Calculated properties

1. BaZrIr (P4/nmm), neutral interstitial zirconium, 24-atom supercell: HSE density of states within about 0.4 eV of the Fermi level 0.689 states/eV per atom
2. WMoRhAl₅ (P4/mmm), silicon replacing aluminum (next to 6 Al, 2 Mo, 2 Rh and 2 W), substituted fraction x = 1/20: r2SCAN-L (remark: doubtful: it includes the strain energy of another functional's geometry) substitution energy 0.33 eV
3. 2H-tantalum disulfide, magnesium replacing tantalum, substituted fraction x = 1/8: r²SCAN (remark: doubtful: the cells may differ in a second way, such as a distortion that only some of them made, so their differences needn't come from the stated change) density of states within about 0.4 eV of the Fermi level 0.504 states/eV per atom
4. (100) CaScSe₂ surface (P4/nmm), 7.9 Å thick film: r²SCAN mean distance to the nearest neighbour 2.722 Å, distance between the film's outermost nuclei 6.341 Å, shortest distance between two atoms 2.613 Å
5. Ti₂Sn (P6₃/mmc), lutetium replacing titanium (11-fold site), 25% Lu doping: rMS-RPBEl density of states within about 0.4 eV of the Fermi level 0.963 states/eV per atom
6. Sc₃RuRh₂Ga₃ (P6̄2m): HSE density of states within about 0.4 eV of the Fermi level 0.579 states/eV per atom
7. La₂Cu₃ZnAl₄ (P4̄m2), neutral aluminum on the lanthanum site, 30-atom cell, μi = μi(pure element): PET-MAD-S 1.6 (machine-learned potential) formation energy 3.43 eV
8. Ta₄AlGe (I422): rev-vdW-DF2 (remark: doubtful: it includes the strain energy of another functional's geometry) formation energy -0.21 eV/atom
9. chalcopyrite copper gallium telluride, manganese replacing gallium, substituted fraction x = 1/10: r2SCANh (remark: doubtful) net spin moment of the cell 4 μB
10. Ti₂Pt₃S₅Se₅ (P3m1), neutral sulfur on the titanium site (next to 6 S), 45-atom supercell: r²SCAN density of states within about 0.4 eV of the Fermi level 0.203 states/eV per atom
11. (112̄0) Hf₄CN₃ surface (P3̄m1), 7.9 Å thick film: r²SCAN surface energy 2.91 J/m2
12. KB₂TaO₆ (Pmn2₁), neutral missing potassium atom, 40-atom cell, μi = μi(pure element): AM05 (remark: doubtful: it includes the strain energy of another functional's geometry) formation energy 4.83 eV
13. (100) FePd₂Cu surface (I4/mmm), 7.8 Å thick film: HSE (remark: doubtful: the cells may be in different spin or electronic states, so their differences needn't come from the stated change) net magnetic moment 0.99 μB/atom
14. PdIn (Pm-3m), Y substituting for In, 1 in 16: PET-OMat-S (machine-learned potential) substitution energy -1.31 eV
15. Zr2PdAl (P4/mmm), Hf substituting for Zr, 1 in 16: rev-vdW-DF2 (remark: doubtful: it includes the strain energy of another functional's geometry) substitution energy 0.00 eV
16. Cd₆Te₄SSe (Cm): r²SCAN mean electron effective mass 0.10 m_e
17. Hf₆In₂S (Fm3̄m): GGA-PBEsol shear modulus (Hill average) 51.28 GPa, Young's modulus (Hill average) 134.3 GPa, elastic constant C11 176.4 GPa, elastic constant C12 88.06 GPa, elastic constant C44 56.65 GPa, Poisson's ratio (Hill average) 0.309
18. IrCo (I4₁/amd): HSE (remark: doubtful: it includes the strain energy of another functional's geometry) formation energy 0.05 eV/atom
19. platinum (I4/mmm), gold at a substitutional site, substituted fraction x = 1/32: GGA-PBEsol substitution energy 0.39 eV
20. Cd₄Zn₄SeO₇ (Cm), small pair separation: MACE-MPA-0 (machine-learned potential) interaction energy of the pair (negative for attraction) -0.671 eV
21. (100) CaMgIn surface (P4/nmm), 8.9 Å thick film: HSE density of states within about 0.2 eV of the Fermi level 0.411 states/eV per atom
22. Ca2Ni2Ge, (100) film, about 9 Å thick (on the ordered crystal's own axes), with Li for the outermost Ca: HSE03 work function 3.36 eV
23. Rb₂NaScBr₆ (I4/m), neutral hydrogen at an interstitial site, 30-atom supercell: LDA net spin moment of the cell 1 μB, largest spin moment on one atom 0.618 μB
24. CdZn4Te5 (I-4), (100) surface, 19.4 Å film: HSE electron affinity 3.86 eV
25. WMo2SnS8 (Pm), sheet, 1 layer: rev-vdW-DF2 cleavage energy 0.36 J/m2
26. TiFeO₄ (I4̄m2), ruthenium replacing iron, substituted fraction x = 1/5: HSE (remark: doubtful) net spin moment of the cell 14 μB, largest spin moment on one atom 3.823 μB
27. (112̄0) Zn₂Al₃ surface (P3̄m1), 9.8 Å thick film: LDA density of states within about 0.2 eV of the Fermi level 0.399 states/eV per atom
28. BaMnCO₃F₂ (P6₃/m), neutral missing barium atom, 48-atom supercell: r²SCAN (remark: doubtful: the cell's symmetry or starting geometry may have kept it from a lower structure) largest spin moment on one atom 3.976 μB
29. Hf₄ZrS₈Te₂, sheet: HSE calculated widest gap near the Fermi level 0.711 eV, calculated gap between filled and empty levels 0.711 eV
30. (100) BaCaSb surface (P4/nmm), 4.9 Å thick film: r²SCAN work function 2.43 eV
31. W6Ni7 (R-3m), (10-11) surface, 4.0 Å film: r²SCAN density of states within about 0.2 eV of the Fermi level 1.093 states/eV per atom
32. Ba2AgIn3Sn4 (C222), Ga substituting for Sn (site 1 of 3), 1 in 12: HSE density of states within about 0.4 eV of the Fermi level 0.283 states/eV per atom